Simulation summary

Within r²SCAN molecular dynamics, one impact of a neutral 25 eV Ne atom on Br-passivated 2×1 Si(100) surface with each dimer atom capped by a single Br (normal incidence, b(Br) = 0.93 Å and b(Si) = 0.70 Å, with Br 2.1 Å above the top and Si at it, T<sub>s</sub> = 0 K, depth counted from the highest atom of the host, positive below) (remark: one trajectory, not a mean) is found to have a projectile kinetic energy at 25.3 fs of 16.35 eV, a projectile kinetic energy at 30.5 fs of 17.26 eV, a projectile kinetic energy at 68.4 fs of 5.54 eV, a projectile kinetic energy at 113.5 fs of 5.87 eV, a projectile kinetic energy at 165.4 fs of 5.85 eV and a projectile kinetic energy at 208.8 fs of 5.89 eV.

One impact of a neutral 25 eV Ar atom on fluorinated monoclinic HfO2(-111), with 18.3 F per nm² (incident at 30° from the normal, on a line that passes 1.72 Å from F 1.0 Å above the top and 1.09 Å from Hf 0.5 Å below the top, slab at 0 K, depths below the host's highest atom, negative above it) was studied in r²SCAN molecular dynamics (remark: one trajectory, not a mean), where its projectile kinetic energy at 34.3 fs equals 13.59 eV, its projectile kinetic energy at 40.3 fs equals 11.27 eV, its projectile kinetic energy at 63.5 fs equals 4.57 eV, its projectile kinetic energy at 95.8 fs equals 2.94 eV, its projectile kinetic energy at 149.5 fs equals 2.78 eV and its projectile kinetic energy at 185.5 fs equals 2.79 eV.

One impact of a neutral 25 eV Ar atom on bare TiN(100) surface (normal incidence, aimed 0.1 Å from the highest atom (N), path passing 0.10 Å from N at the top and 0.10 Å from Ti 2.2 Å below the top, slab at 0 K, depth below the host's highest atom (negative above)) was studied in r²SCAN molecular dynamics (remark: one trajectory, not a mean), where its projectile kinetic energy at 1.2 fs equals 25.03 eV, its projectile kinetic energy at 7.1 fs equals 24.89 eV, its projectile kinetic energy at 13.1 fs equals 23.72 eV, its projectile kinetic energy at 19.4 fs equals 17.64 eV, its projectile kinetic energy at 23.9 fs equals 10.52 eV and its projectile kinetic energy at 28.5 fs equals 5.20 eV.

One impact of a neutral 25 eV He atom on rearranged form of amorphous Si3N4 with NH2 and NH (incident along the normal, on a line that passes 1.12 Å from N 4.2 Å below the top and 0.41 Å from Si 5.2 Å below the top, slab at 0 K, depths below the host's highest atom, negative above it) was studied in r²SCAN molecular dynamics (remark: the pseudopotentials make the closest collision's repulsion too low; one trajectory, not a mean; a learned potential made the glass), where its projectile kinetic energy at 0.4 fs equals 24.99 eV, its projectile kinetic energy at 2.2 fs equals 24.98 eV, its projectile kinetic energy at 4.1 fs equals 24.95 eV, its projectile kinetic energy at 6 fs equals 24.90 eV, its projectile kinetic energy at 7.9 fs equals 24.83 eV and its projectile kinetic energy at 9.8 fs equals 24.46 eV.

Within r²SCAN molecular dynamics, one impact of a neutral 25 eV Kr atom on GaN (0001) bearing three Cl atoms for each four Ga atoms of the top layer (incidence: normal, impact parameters: 1.42 Å (Cl, 1.8 Å above origin) and 0.16 Å (Ga, 0.1 Å below origin), slab temperature: 0 K, depth origin: topmost host atom, positive downward) (remark: one trajectory, not a mean) is found to have a projectile kinetic energy at 66.5 fs of 4.89 eV, a projectile kinetic energy at 145.1 fs of 1.25 eV, a projectile kinetic energy at 209.7 fs of 2.06 eV, a projectile kinetic energy at 285.5 fs of 3.66 eV and a projectile kinetic energy at 330.4 fs of 3.75 eV.

One impact of a neutral 15 eV Ar atom on Cl-covered Si<sub>0.5</sub>Ge<sub>0.5</sub>(100)(2×1) (two Cl per dimer, one on each atom) (incidence 0° from the normal, target 0.1 Å from the outermost atom, Cl, straight path 0.10 Å from Cl elevated 2.0 Å above the top and 0.75 Å from Ge at the top, T<sub>slab</sub> = 0 K, depth counted down from the host's highest atom, negative above) was studied in r²SCAN molecular dynamics (remark: one trajectory, not a mean), where its projectile kinetic energy at 1.3 fs equals 15.01 eV, its projectile kinetic energy at 8.9 fs equals 14.94 eV, its projectile kinetic energy at 16.6 fs equals 14.02 eV, its projectile kinetic energy at 25.1 fs equals 8.33 eV, its projectile kinetic energy at 29.5 fs equals 3.62 eV and its projectile kinetic energy at 54.4 fs equals 1.01 eV.

Within r²SCAN molecular dynamics, one impact of a neutral 5 eV O atom on free monolayer of h-BN (vertical incidence, aimed 0.1 Å from the highest B, line passing 0.10 Å from an B and 1.38 Å from an N, both at z = 0 (the top), slab 0 K, depth below the host's top atom, negative above) (remark: the total energy wasn't well conserved; one trajectory, not a mean) is found to have a projectile kinetic energy at 1.2 fs of 5.04 eV, a projectile kinetic energy at 9.2 fs of 5.06 eV, a projectile kinetic energy at 17.3 fs of 4.85 eV, a projectile kinetic energy at 26.8 fs of 1.20 eV, a projectile kinetic energy at 50.7 fs of 0.78 eV and a projectile kinetic energy at 70.4 fs of 0.76 eV.